We ran HSE06 on r²SCAN geometries on an H atom (neighbours Zn at 1.83 Å (which has 4 O), In at 1.88 Å (5 O); nearest O at 2.54 and 2.62 Å) at interstitial H (charge -1; as H on metal; nearest metals Zn at 1.8 Å, In at 1.9 Å, Zn at 2.4 Å, In at 3.3 Å and Zn at 3.4 Å) in a-InGaZnO (In:Ga:Zn = 2:1:2) (remark: such values missed their lab check, which had only other elements; a learned potential made the glass; usually not the lowest form at this charge) and found that its ²H quadrupolar coupling constant (C_Q) is 0.050 MHz and its quadrupolar asymmetry parameter η$_{Q}$ is 0.14.

When an H atom (of a hydroxyl; nearest O at 0.972 and 2.03 Å; its O has Ga at 1.88 Å (which has 4 O), In at 2.13 Å (5 O)) at interstitial H (charge -1; as a hydroxyl; nearest metals Ga at 2.3 Å, In at 2.7 Å, Ga at 2.9 Å, In at 2.9 Å and Ga at 2.9 Å) in a-InGaZnO (In:Ga:Zn = 2:2:1) is calculated with HSE06 on r²SCAN geometries (remark: such values missed their lab check, which had only other elements; a learned potential made the glass; metals trap two of the electrons, and in HSE06 such forms are almost never as stable as charge +1), the ²H quadrupolar coupling constant (C_Q) is 0.279 MHz and the quadrupolar asymmetry parameter η$_{Q}$ is 0.09.

When an H atom (neighbours Zn at 1.57 Å (which has 2 O), Zn at 1.82 Å (4 O); nearest O at 2.77 and 2.91 Å) at an O vacancy holding one H (charge +1; as H on metal; the missing O was bonded to 1 Ga and 2 Zn; nearest metals Zn at 1.8 Å, Zn at 2.6 Å, Ga at 3.5 Å, Zn at 3.6 Å and Zn at 3.6 Å) in amorphous InGaZnO4 is calculated with r2SCAN meta-GGA (remark: such values missed their lab check, which had only other elements; a learned potential made the glass; includes a lasting rearrangement of the glass), the ²H quadrupolar coupling constant (C_Q) is 0.070 MHz and the quadrupolar asymmetry parameter η$_{Q}$ is 0.36.

When an H atom (neighbours Zn at 1.75 Å (which has 3 O), In at 1.93 Å (5 O); nearest O at 2.72 and 2.92 Å) at an O vacancy holding one H (charge +1; as H on metal; the missing O was bonded to 2 In and 2 Zn; nearest metals In at 2.1 Å, Zn at 2.2 Å, In at 2.5 Å, Zn at 2.7 Å and Zn at 2.7 Å) in amorphous In-Zn oxide (In:Zn = 1:3) is calculated with HSE06 on r²SCAN geometries (remark: such values missed their lab check, which had only other elements; a learned potential made the glass), the ²H quadrupolar coupling constant (C_Q) is 0.042 MHz and the quadrupolar asymmetry parameter η$_{Q}$ is 0.60.

We ran LAK on r²SCAN geometries on an H atom (of a hydroxyl; nearest O at 1.000 and 1.54 Å; its O has Zn at 2.00 Å (which has 4 O), Zn at 2.06 Å (4 O), In at 2.26 Å (5 O)) at interstitial H (charge +1; as a hydroxyl; nearest metals Zn at 2.5 Å, In at 2.5 Å, Ga at 2.5 Å, Zn at 2.6 Å and In at 2.7 Å) in a-InGaZnO (In:Ga:Zn = 1:3:2) (remark: such values missed their lab check, which had only other elements; a learned potential made the glass) and found that its ²H quadrupolar coupling constant (C_Q) is 0.182 MHz and its quadrupolar asymmetry parameter η$_{Q}$ is 0.07.

We ran LAK on r²SCAN geometries on an H atom (neighbours Ga at 1.55 Å (which has 4 O); nearest O at 2.36 and 2.46 Å) at interstitial H (charge -1; as H on metal; nearest metals Ga at 1.6 Å, Ga at 2.4 Å, Ga at 2.9 Å, Ga at 3.0 Å and Zn at 3.1 Å) in amorphous GaZnO_x (Ga/Zn = 5/1) (remark: such values missed their lab check, which had only other elements; a learned potential made the glass; usually not the lowest form at this charge) and found that its ²H quadrupolar coupling constant (C_Q) is 0.083 MHz and its quadrupolar asymmetry parameter η$_{Q}$ is 0.12.

We ran LAK on r²SCAN geometries on an H atom (neighbours Zn at 1.70 Å (which has 3 O), In at 2.08 Å (5 O), In at 2.17 Å (4 O); nearest O at 2.59 and 2.66 Å) at an O vacancy holding one H (charge +1; as H on metal; the missing O was bonded to 3 In and 1 Zn; nearest metals Zn at 1.9 Å, In at 2.2 Å, In at 2.4 Å, In at 2.6 Å and In at 3.5 Å) in a-InGaZnO (In:Ga:Zn = 2:1:1) (remark: such values missed their lab check, which had only other elements; a learned potential made the glass) and found that its ²H quadrupolar coupling constant (C_Q) is 0.045 MHz and its quadrupolar asymmetry parameter η$_{Q}$ is 0.57.

We ran LAK on r²SCAN geometries on an H atom (neighbours Zn at 1.64 Å (which has 3 O), Zn at 1.78 Å (4 O); nearest O at 2.49 and 2.57 Å) at interstitial H (charge -1; as H on metal; nearest metals Zn at 1.6 Å, Zn at 1.8 Å, In at 2.9 Å, Zn at 3.0 Å and In at 3.3 Å) in amorphous In-Ga-Zn oxide (In:Ga:Zn = 1:1:4) (remark: such values missed their lab check, which had only other elements; a learned potential made the glass; usually not the lowest form at this charge) and found that its ²H quadrupolar coupling constant (C_Q) is 0.062 MHz and its quadrupolar asymmetry parameter η$_{Q}$ is 0.38.

When an H atom (neighbours Zn at 1.74 Å (which has 3 O), In at 1.94 Å (5 O); nearest O at 2.57 and 2.69 Å) at an O vacancy holding one H (charge +1; as H on metal; the missing O was bonded to 1 In, 2 Ga and 1 Zn; nearest metals Zn at 1.9 Å, In at 2.0 Å, Ga at 2.4 Å, Ga at 2.9 Å and Ga at 3.2 Å) in a-InGaZnO (In:Ga:Zn = 1:2:1) is calculated with r2SCAN meta-GGA (remark: such values missed their lab check, which had only other elements; a learned potential made the glass; includes a lasting rearrangement of the glass), the ²H quadrupolar coupling constant (C_Q) is 0.044 MHz and the quadrupolar asymmetry parameter η$_{Q}$ is 0.51.

When an H atom (of a hydroxyl; nearest O at 1.005 and 1.59 Å; its O has In at 2.24 Å (which has 6 O), In at 2.26 Å (6 O), In at 2.28 Å (3 O)) at interstitial H (charge -1; as a hydroxyl; nearest metals In at 2.6 Å, Zn at 2.7 Å, In at 2.8 Å, Zn at 2.8 Å and Zn at 2.9 Å) in amorphous InZnO_x (In/Zn = 1/2) is calculated with HSE06 on r²SCAN geometries (remark: such values missed their lab check, which had only other elements; a learned potential made the glass; metals trap two of the electrons, and in HSE06 such forms are almost never as stable as charge +1; includes a lasting rearrangement of the glass), the ²H quadrupolar coupling constant (C_Q) is 0.186 MHz and the quadrupolar asymmetry parameter η$_{Q}$ is 0.03.

When an H atom (neighbours In at 1.76 Å (which has 4 O), In at 2.44 Å (5 O); nearest O at 2.39 and 2.53 Å) at an O vacancy holding one H (charge +1; as H on metal; the missing O was bonded to 3 In and 1 Zn; nearest metals In at 2.0 Å, In at 2.3 Å, In at 2.5 Å, Zn at 2.6 Å and Zn at 2.6 Å) in amorphous In-Zn oxide (In:Zn = 1:1) is calculated with r2SCAN meta-GGA (remark: such values missed their lab check, which had only other elements; a learned potential made the glass), the ²H quadrupolar coupling constant (C_Q) is 0.058 MHz and the quadrupolar asymmetry parameter η$_{Q}$ is 0.06.

We ran r2SCAN meta-GGA on an H atom (neighbours Zn at 1.74 Å (which has 3 O), In at 1.90 Å (4 O); nearest O at 2.90 and 2.92 Å) at an O vacancy holding two H (charge +2; as one H on metal and a hydroxyl; the missing O was bonded to 2 In and 2 Zn; nearest metals Zn at 1.8 Å, In at 2.1 Å, In at 2.4 Å, Zn at 3.0 Å and Ga at 3.4 Å) in a-InGaZnO (In:Ga:Zn = 1:1:2) (remark: such values missed their lab check, which had only other elements; a learned potential made the glass) and found that its ²H quadrupolar coupling constant (C_Q) is 0.046 MHz and its quadrupolar asymmetry parameter η$_{Q}$ is 0.59.